Computed values

r2SCAN+rVV10 run on Al₂₆.₁Si₁₄.₁O₄₄.₉N₁₅ glass (remark: a learned potential made the glass; this method failed its lab check; its conductivities tend to be low) finished: 100 K thermal conductivity by the Allen-Feldman (AF) method = 0.516 W/(m·K), 150 K thermal conductivity by the Allen-Feldman (AF) method = 0.808 W/(m·K), 200 K thermal conductivity by the Allen-Feldman (AF) method = 1.03 W/(m·K), 250 K thermal conductivity by the Allen-Feldman (AF) method = 1.19 W/(m·K), 400 K thermal conductivity by the Allen-Feldman (AF) method = 1.47 W/(m·K), 500 K thermal conductivity by the Allen-Feldman (AF) method = 1.57 W/(m·K)